Relaxed structures from a DFT study of CHCHCCHC adsorbed on Mo/Si-terminated tetragonal MoSi2(110)

They can include metastable forms and reference structures, such as a clean host or a free molecule. Learned potentials proposed many of the starting structures, and made any amorphous part.

A slab (C5H3Mo28Si56), relaxed in rev-vdW-DF2 with the first 42 atoms held:
92
Lattice="12.0174 0 0 -6.0044 10.4182 0 0 0 22.5" pbc="T T F"
Si 10.746 0.245 6
Mo 8.155 0.744 6
Si 5.564 1.243 6
Si 3.021 1.733 6
Mo 0.43 2.232 6
Si 9.857 2.732 6
Si 7.314 3.222 6
Mo 4.723 3.721 6
Si 2.132 4.22 6
Si -0.411 4.71 6
Mo -3.002 5.209 6
Si 6.424 5.708 6
Si 3.881 6.198 6
Mo 1.29 6.697 6
Si -1.301 7.197 6
Si -3.844 7.686 6
Mo 5.583 8.186 6
Si 2.992 8.685 6
Si 0.449 9.175 6
Mo -2.142 9.674 6
Si -4.733 10.173 6
Mo 0 0 8.274
Si 9.426 0.499 8.274
Si 6.884 0.989 8.274
Mo 4.293 1.488 8.274
Si 1.702 1.988 8.274
Si -0.841 2.477 8.274
Mo 8.585 2.977 8.274
Si 5.994 3.476 8.274
Si 3.451 3.966 8.274
Mo 0.86 4.465 8.274
Si -1.731 4.964 8.274
Si 7.744 5.454 8.274
Mo 5.153 5.953 8.274
Si 2.562 6.452 8.274
Si 0.019 6.942 8.274
Mo -2.572 7.441 8.274
Si 6.854 7.941 8.274
Si 4.312 8.431 8.274
Mo 1.721 8.93 8.274
Si -0.871 9.429 8.274
Si -3.413 9.919 8.274
Mo 8.163 0.727 10.514
Mo 0.433 2.249 10.5
Mo 4.716 3.715 10.524
Mo 8.992 5.206 10.549
Si 3.863 6.207 10.55
Mo 1.28 6.705 10.526
Mo 5.584 8.182 10.532
Mo -2.132 9.671 10.527
Si -4.711 10.207 10.544
Si 10.748 0.257 10.556
Si 5.572 1.232 10.554
Si 3.025 1.739 10.566
Si 9.857 2.726 10.562
Si 7.307 3.195 10.567
Si 2.13 4.224 10.569
Si -0.428 4.71 10.562
Si 6.428 5.695 10.568
Si -1.313 7.197 10.564
Si -3.839 7.677 10.558
Si 2.996 8.671 10.587
Si 0.457 9.169 10.584
Mo 0.029 0.094 12.687
Mo 4.324 1.477 12.7
Mo 8.587 2.917 12.713
Mo 0.838 4.487 12.701
Mo 5.152 5.89 12.732
Mo -2.609 7.449 12.748
Si 6.979 8.251 12.68
Si 9.443 0.489 12.829
Si 6.909 0.943 12.795
Si 1.705 2.05 12.809
Si -0.827 2.508 12.811
Si 5.978 3.451 12.842
Si -0.054 6.927 12.77
Mo 1.788 8.868 12.785
Si 3.481 3.937 12.856
Si -1.748 4.934 12.879
Si 7.807 5.248 12.898
Si 2.511 6.349 12.882
Si 4.416 8.556 12.895
Si -0.872 9.382 12.852
Si -3.324 9.967 12.885
C 7.026 6.74 13.748
C 4.726 7.378 14.415
C 2.249 7.521 14.57
C 5.936 6.662 14.717
H 1.391 7.301 15.217
C 3.497 7.291 15.157
H 5.971 5.998 15.588
H 3.554 6.991 16.213

A slab (C5H3Mo28Si56), relaxed in rev-vdW-DF2 with the first 42 atoms held:
92
Lattice="12.0174 0 0 -6.0044 10.4182 0 0 0 22.5" pbc="T T F"
Si 10.746 0.245 6
Mo 8.155 0.744 6
Si 5.564 1.243 6
Si 3.021 1.733 6
Mo 0.43 2.232 6
Si 9.857 2.732 6
Si 7.314 3.222 6
Mo 4.723 3.721 6
Si 2.132 4.22 6
Si -0.411 4.71 6
Mo -3.002 5.209 6
Si 6.424 5.708 6
Si 3.881 6.198 6
Mo 1.29 6.697 6
Si -1.301 7.197 6
Si -3.844 7.686 6
Mo 5.583 8.186 6
Si 2.992 8.685 6
Si 0.449 9.175 6
Mo -2.142 9.674 6
Si -4.733 10.173 6
Mo 0 0 8.274
Si 9.426 0.499 8.274
Si 6.884 0.989 8.274
Mo 4.293 1.488 8.274
Si 1.702 1.988 8.274
Si -0.841 2.477 8.274
Mo 8.585 2.977 8.274
Si 5.994 3.476 8.274
Si 3.451 3.966 8.274
Mo 0.86 4.465 8.274
Si -1.731 4.964 8.274
Si 7.744 5.454 8.274
Mo 5.153 5.953 8.274
Si 2.562 6.452 8.274
Si 0.019 6.942 8.274
Mo -2.572 7.441 8.274
Si 6.854 7.941 8.274
Si 4.312 8.431 8.274
Mo 1.721 8.93 8.274
Si -0.871 9.429 8.274
Si -3.413 9.919 8.274
Mo 8.162 0.746 10.492
Si 5.565 1.247 10.549
Mo 0.439 2.22 10.526
Si 7.32 3.216 10.549
Mo 4.728 3.727 10.522
Si 2.151 4.223 10.547
Mo 1.286 6.695 10.535
Mo 5.577 8.18 10.524
Si 0.442 9.206 10.541
Mo -2.146 9.67 10.511
Si 10.747 0.239 10.559
Si 3.018 1.731 10.57
Si 9.863 2.715 10.564
Si -0.423 4.698 10.572
Mo -2.997 5.209 10.565
Si 6.42 5.704 10.6
Si 3.875 6.193 10.583
Si -1.319 7.19 10.57
Si -3.846 7.686 10.58
Si 2.998 8.69 10.556
Si -4.731 10.165 10.557
Mo 4.302 1.494 12.7
Mo 8.573 2.941 12.707
Mo 0.84 4.402 12.73
Si 0.009 7.256 12.686
Mo 1.728 9.011 12.684
Mo 6.021 10.384 12.706
Si 9.436 0.526 12.796
Si 6.887 0.999 12.789
Si 6.039 3.435 12.77
Mo 5.058 5.93 12.783
Mo -2.564 7.461 12.762
Si 6.819 7.913 12.803
Si 4.304 8.443 12.837
Si -3.409 9.913 12.801
Si 1.677 1.978 12.86
Si -0.816 2.433 12.852
Si 3.463 3.862 12.88
Si -1.873 4.805 12.921
Si 7.703 5.42 12.919
Si 2.516 6.596 12.898
Si -0.92 9.494 12.854
C -0.579 5.875 13.766
C 1.797 5.621 14.419
C 4.156 4.84 14.574
C 0.412 5.397 14.726
H 4.865 4.31 15.221
C 2.908 5.077 15.157
H 0.138 4.79 15.597
H 2.74 4.805 16.21

A slab (C5H3Mo28Si56), relaxed in rev-vdW-DF2 with the first 42 atoms held:
92
Lattice="12.0174 0 0 -6.0044 10.4182 0 0 0 22.5" pbc="T T F"
Si 10.746 0.245 6
Mo 8.155 0.744 6
Si 5.564 1.243 6
Si 3.021 1.733 6
Mo 0.43 2.232 6
Si 9.857 2.732 6
Si 7.314 3.222 6
Mo 4.723 3.721 6
Si 2.132 4.22 6
Si -0.411 4.71 6
Mo -3.002 5.209 6
Si 6.424 5.708 6
Si 3.881 6.198 6
Mo 1.29 6.697 6
Si -1.301 7.197 6
Si -3.844 7.686 6
Mo 5.583 8.186 6
Si 2.992 8.685 6
Si 0.449 9.175 6
Mo -2.142 9.674 6
Si -4.733 10.173 6
Mo 0 0 8.274
Si 9.426 0.499 8.274
Si 6.884 0.989 8.274
Mo 4.293 1.488 8.274
Si 1.702 1.988 8.274
Si -0.841 2.477 8.274
Mo 8.585 2.977 8.274
Si 5.994 3.476 8.274
Si 3.451 3.966 8.274
Mo 0.86 4.465 8.274
Si -1.731 4.964 8.274
Si 7.744 5.454 8.274
Mo 5.153 5.953 8.274
Si 2.562 6.452 8.274
Si 0.019 6.942 8.274
Mo -2.572 7.441 8.274
Si 6.854 7.941 8.274
Si 4.312 8.431 8.274
Mo 1.721 8.93 8.274
Si -0.871 9.429 8.274
Si -3.413 9.919 8.274
Mo 8.156 0.739 10.521
Si 5.563 1.195 10.523
Mo 0.413 2.234 10.514
Si 7.364 3.227 10.491
Mo 4.699 3.702 10.535
Si 2.107 4.206 10.539
Mo 1.292 6.697 10.513
Mo 5.585 8.204 10.503
Mo -2.136 9.688 10.523
Si -4.732 10.198 10.548
Si 10.743 0.243 10.562
Si 9.868 2.727 10.589
Si -0.424 4.715 10.575
Mo 8.995 5.21 10.553
Si 6.43 5.727 10.579
Si 3.876 6.214 10.569
Si -1.295 7.196 10.566
Si -3.847 7.7 10.559
Si 2.999 8.688 10.562
Si 0.446 9.159 10.578
Si 2.996 1.737 10.658
Si 6.079 3.154 12.491
Mo 0.015 -0.001 12.7
Mo 8.553 2.951 12.745
Mo 0.865 4.454 12.698
Mo 5.193 5.974 12.726
Mo -2.547 7.463 12.704
Mo 1.728 8.915 12.711
Si 9.437 0.499 12.816
Si -0.822 2.48 12.846
Si 3.352 4.066 12.809
Si 2.558 6.468 12.84
Si 0.039 6.918 12.837
Si 6.847 7.971 12.82
Si 4.334 8.403 12.811
Si -3.439 9.865 12.756
Si 6.938 0.895 12.869
Mo 4.305 1.511 12.869
Si -1.726 4.978 12.889
Si 7.857 5.623 12.932
Si -0.895 9.427 12.851
Si 1.595 2.027 13.259
C 6.618 4.469 13.689
C 4.427 3.392 14.274
C 2.832 1.577 14.648
C 5.465 4.437 14.571
C 3.931 2.351 15.098
H 2.555 0.707 15.255
H 5.449 4.905 15.564
H 4.455 2.088 16.028

A slab (C5H3Mo28Si56), relaxed in rev-vdW-DF2 with the first 42 atoms held:
92
Lattice="12.0174 0 0 -6.0044 10.4182 0 0 0 22.5" pbc="T T F"
Si 10.746 0.245 6
Mo 8.155 0.744 6
Si 5.564 1.243 6
Si 3.021 1.733 6
Mo 0.43 2.232 6
Si 9.857 2.732 6
Si 7.314 3.222 6
Mo 4.723 3.721 6
Si 2.132 4.22 6
Si -0.411 4.71 6
Mo -3.002 5.209 6
Si 6.424 5.708 6
Si 3.881 6.198 6
Mo 1.29 6.697 6
Si -1.301 7.197 6
Si -3.844 7.686 6
Mo 5.583 8.186 6
Si 2.992 8.685 6
Si 0.449 9.175 6
Mo -2.142 9.674 6
Si -4.733 10.173 6
Mo 0 0 8.274
Si 9.426 0.499 8.274
Si 6.884 0.989 8.274
Mo 4.293 1.488 8.274
Si 1.702 1.988 8.274
Si -0.841 2.477 8.274
Mo 8.585 2.977 8.274
Si 5.994 3.476 8.274
Si 3.451 3.966 8.274
Mo 0.86 4.465 8.274
Si -1.731 4.964 8.274
Si 7.744 5.454 8.274
Mo 5.153 5.953 8.274
Si 2.562 6.452 8.274
Si 0.019 6.942 8.274
Mo -2.572 7.441 8.274
Si 6.854 7.941 8.274
Si 4.312 8.431 8.274
Mo 1.721 8.93 8.274
Si -0.871 9.429 8.274
Si -3.413 9.919 8.274
Mo 8.152 0.733 10.512
Mo 0.426 2.239 10.49
Si 9.874 2.718 10.539
Si 7.32 3.204 10.534
Mo -2.994 5.219 10.51
Si 3.859 6.202 10.546
Mo 1.284 6.698 10.507
Mo 5.587 8.189 10.539
Mo -2.144 9.676 10.524
Si 10.736 0.245 10.558
Si 5.562 1.239 10.599
Si 3.034 1.733 10.584
Mo 4.716 3.712 10.581
Si 2.131 4.213 10.557
Si -0.418 4.717 10.559
Si 6.423 5.705 10.559
Si -1.299 7.207 10.577
Si -3.854 7.695 10.612
Si 2.998 8.681 10.579
Si 0.45 9.173 10.556
Si -4.729 10.186 10.563
Mo 11.991 0.029 12.702
Mo 8.639 2.952 12.673
Mo 0.856 4.46 12.69
Si 7.907 5.284 12.724
Mo 5.178 5.933 12.721
Mo 1.704 8.915 12.717
Si 9.402 0.475 12.83
Mo 4.305 1.499 12.795
Si 1.636 1.981 12.752
Si -0.819 2.484 12.812
Si 2.56 6.46 12.811
Si 0.043 6.934 12.816
Mo -2.566 7.472 12.757
Si -0.881 9.44 12.794
Si 6.93 0.989 12.851
Si 6.147 3.453 12.888
Si -1.686 4.953 12.865
Si 6.852 8.17 12.903
Si 4.327 8.425 12.872
Si -3.387 9.959 12.852
Si 3.362 4.042 12.952
C 7.09 6.551 13.798
C 3.834 3.063 14.542
C 5.713 4.593 14.485
C 6.194 5.91 14.765
H 3.086 2.535 15.146
C 4.868 3.728 15.223
H 5.816 6.456 15.637
H 5.03 3.587 16.302
